Computed values

Within vdW-DF2, the neutral germanium self-interstitial in SnGe₅Si₈ (R3m) (42-atom cell) is found to have a density of states within about 0.4 eV of the Fermi level of 0.130 states/eV per atom.